r²SCAN + spin-orbit coupling + Boltzmann transport with a constant mean free path predicts that pyrite-type PtBi2 (space group Pa-3) (r2SCAN structure) (remark: the same calculation in r2SCAN missed its lab check; without dispersion, so weakly bound layers or chains may lie too far apart; the mean Hall coefficient's sign depends on the scattering that is assumed) has a 1/(e·abs(mean RH)) at 295 K of 0.238 ×10²² cm⁻³ and a μH(295 K) per nm of mean free path of 4.50 cm²/Vs.
HSE06 + Boltzmann transport with a constant mean free path gives La2RhSi3 (space group P6/mmm) (r2SCAN structure) (remark: the same calculation in r2SCAN missed its lab check) a 1/(e·abs(mean RH)) at 295 K of 0.765 ×10²² cm⁻³ and a μH(295 K) per nm of mean free path of 2.52 cm²/Vs.
HSE06 + Boltzmann transport with a constant mean free path predicts that hexagonal Re₃N (space group P-6m2) (at the r2SCAN equilibrium geometry) (remark: the same calculation in r2SCAN missed its lab check) has a 1/(e·abs(mean RH)) at 295 K of 11.1 ×10²² cm⁻³ and a μH(295 K) per nm of mean free path of 0.646 cm²/Vs.
LAK + Boltzmann transport with a constant mean free path predicts that tetragonal CaGaN (space group P4/nmm) (at the r2SCAN equilibrium geometry) (remark: the same calculation in r2SCAN missed its lab check; so anisotropic that a polycrystal's value can lie far from the mean) has a 1/(e·abs(mean RH)) at 295 K of 1.05 ×10²² cm⁻³ and a μH(295 K) per nm of mean free path of 2.40 cm²/Vs.